Calculated properties

With v2-sregTM, we obtain for Mo1 Nb1 S2 Se2 (space group P-1) a density of states within about 0.4 eV of the Fermi level of 0.548 states/eV per atom.
With r²SCAN+rVV10, we obtain for PdTe2 (palladium ditelluride) (space group P-3m1) a density of states within about 0.4 eV of the Fermi level of 0.438 states/eV per atom.
With optB88-vdW, we obtain for the V_C⁰ defect (site 2 of 5) in C2 Nb1 Ta1 (space group P-1) (32-atom cell) a density of states within about 0.4 eV of the Fermi level of 0.356 states/eV per atom.
Calculations on a neutral N vacancy in Zr3CN (space group R3m) (35-atom cell) with HSE (remark: doubtful: the average over energy may be far from the value at the Fermi level itself, and can even change the other way) yield a density of states within about 0.4 eV of the Fermi level of 0.399 states/eV per atom.
Calculations on Sn substituting for Zr (site 1 of 2) in Hf3Zr2Se6Te4 (space group P3m1) (1 in 6) with TASK yield a density of states within about 0.4 eV of the Fermi level of 0.137 states/eV per atom.
With r²SCAN, we obtain for Ge4 Ni3 Pd3 Pt2 Si4 (space group I4mm) a density of states within about 0.4 eV of the Fermi level of 0.283 states/eV per atom and an energy of mixing from PtNi3Ge2Si2 and PtPd3Ge2Si2 in the Pmm2 structure of 19.08 meV/atom.
With HSE, we obtain for S1 Sc12 Se15 Y2 (space group P-4m2) a density of states within about 0.4 eV of the Fermi level of 0.338 states/eV per atom.
With r²SCAN, we obtain for a neutral Rh vacancy in Ta4Rh3 (space group P6/mmm) (28-atom cell) a density of states within about 0.4 eV of the Fermi level of 0.743 states/eV per atom.
Calculations on Ag6 Ba1 Ga8 Pd2 Sr3 (space group Fmm2) with GGA-PBEsol yield a density of states within about 0.4 eV of the Fermi level of 0.522 states/eV per atom.
Calculations on Ba3 O1 Sc1 (space group Pm-3m) with GGA-PBEsol yield a density of states within about 0.4 eV of the Fermi level of 1.528 states/eV per atom, a shear modulus (Hill average) of 15.80 GPa, a Young's modulus (Hill average) of 40.26 GPa, an elastic constant C11 of 43.63 GPa, an elastic constant C12 of 22.73 GPa and an elastic constant C44 of 20.85 GPa.
Calculations on the Ti_Zr defect (next to 2 N and 2 Ru) in N2 Ru1 Zr4 (space group Cmcm) (1 in 16) with BEEF-vdW yield a density of states within about 0.4 eV of the Fermi level of 0.515 states/eV per atom.
With DFT-LDA, we obtain for the Hg_In defect in In (indium) (space group I4/mmm) (1 in 32) a density of states within about 0.4 eV of the Fermi level of 0.427 states/eV per atom.
Calculations on the Pd_Au defect in Au1 Ni2 Sn4 (space group R-3m) (1 in 4) with GGA-PBEsol yield a density of states within about 0.4 eV of the Fermi level of 0.368 states/eV per atom.
Calculations on the V_Ge⁰ defect in Ge1 In1 Pd5 (space group P4/mmm) (28-atom cell) with HSEsol yield a density of states within about 0.4 eV of the Fermi level of 0.315 states/eV per atom.
With DFT-LDA, we obtain for a neutral Mg-on-Sn antisite in MgAu2Sn (space group P4/mmm) (32-atom cell) a density of states within about 0.4 eV of the Fermi level of 0.317 states/eV per atom.
Calculations on the Fe_Co defect (site 4 of 8) in Co4 Cu1 Ni1 (space group P3m1) (4.17% Fe) with HSE (remark: doubtful: the cell isn't fully relaxed) yield a density of states within about 0.4 eV of the Fermi level of 0.332 states/eV per atom, a spin polarisation near the Fermi level of -33.54 %, a net spin moment of the cell of 53.21 μB and a largest spin moment on one atom of 3.339 μB.
With DFT-LDA, we obtain for Cu3 Li1 Mn1 Se4 (space group P-43m) a density of states within about 0.4 eV of the Fermi level of 0.427 states/eV per atom, a spin polarisation near the Fermi level of 86.81 % and a largest spin moment on one atom of 2.949 μB.
Calculations on Ag3 Au1 La6 (space group Amm2) with r²SCAN yield a density of states within about 0.4 eV of the Fermi level of 1.077 states/eV per atom, a shear modulus (Hill average) of 18.27 GPa, a Young's modulus (Hill average) of 47.14 GPa, an energy of mixing from La3Au2 and La3Ag2 in the I4/mmm structure of -1.855 meV/atom, a Poisson's ratio (Hill average) of 0.290 and a longitudinal speed of sound in a polycrystal of 2.840 km/s.
Calculations on the V_Pu⁰ defect in PuCl3 (plutonium trichloride) (space group P6_3/m) (24-atom cell) with LDA+U (remark: doubtful) yield a density of states within about 0.4 eV of the Fermi level of 0.597 states/eV per atom and a spin polarisation near the Fermi level of 56.03 %.
Calculations on the Ga_Al defect in Al1 La2 Pt1 (space group R3m) (1 in 8) with r²SCAN yield a density of states within about 0.4 eV of the Fermi level of 0.717 states/eV per atom.
Calculations on the Nb_Te⁰ defect (site 2 of 4) in Nb1 Se4 Te4 W3 (space group Pm) (24-atom cell) with OFR2 yield a density of states within about 0.4 eV of the Fermi level of 0.424 states/eV per atom.
Calculations on the Bi_Sn defect in A15 Ta3Sn (25% Bi) with HSE yield a density of states within about 0.4 eV of the Fermi level of 0.682 states/eV per atom.
Calculations on the Nb_Co⁰ defect (site 6 of 6) in Co8 Mo1 Nb3 (space group Cm) (36-atom cell) with SOGGA yield a density of states within about 0.4 eV of the Fermi level of 1.412 states/eV per atom.
Calculations on the Pb_Sb defect (4-fold site) in Pd1 Sb2 U1 (space group P4/nmm) (1 in 16) with r²SCAN yield a density of states within about 0.4 eV of the Fermi level of 0.714 states/eV per atom, a spin polarisation near the Fermi level of -3.71 %, a net spin moment of the cell of 0.344 μB and a largest spin moment on one atom of 2.300 μB.
Calculations on a neutral Mo vacancy in NbW5Mo2 (space group C2/m) (24-atom cell) with HISS yield a density of states within about 0.4 eV of the Fermi level of 0.417 states/eV per atom.
Calculations on the O_i⁰ defect in Ba6 Bi3 O2 (space group I4/mmm) (33-atom cell) with BEEF-vdW yield a density of states within about 0.4 eV of the Fermi level of 0.658 states/eV per atom.
Calculations on the Hf_Nb⁰ defect (site 2 of 5) in Hf1 Nb11 (space group C2/m) (36-atom cell) with HSE yield a density of states within about 0.4 eV of the Fermi level of 1.135 states/eV per atom.
With HSE, we obtain for the Y_La defect in Bi5 Hf1 La3 (space group P6_3/mcm) (1 in 12) a density of states within about 0.4 eV of the Fermi level of 0.244 states/eV per atom.
Calculations on the Zr_Co defect in L10 CoPt (1 in 16) with r²SCAN yield a density of states within about 0.4 eV of the Fermi level of 0.777 states/eV per atom, a spin polarisation near the Fermi level of -61.55 %, a net spin moment of the cell of 35.71 μB and a largest spin moment on one atom of 2.225 μB.
Calculations on Ag1 Bi1 Sn1 (space group F-43m) with r²SCAN yield a density of states within about 0.4 eV of the Fermi level of 0.364 states/eV per atom.
Calculations on the Pt_Pd defect (8-fold site) in Al4 Mg1 Pd3 Y2 (space group P-4m2) (1 in 12) with r²SCAN+SOC yield a density of states within about 0.4 eV of the Fermi level of 0.546 states/eV per atom.
Calculations on Sb substituting for Sn (12-fold site) in Mn3Sn2Se2 (space group R-3m) (1 in 8) with MS-B86bl yield a density of states within about 0.4 eV of the Fermi level of 0.521 states/eV per atom, a spin polarisation near the Fermi level of 2.22 %, a net spin moment of the cell of 23.39 μB and a largest spin moment on one atom of 2.131 μB.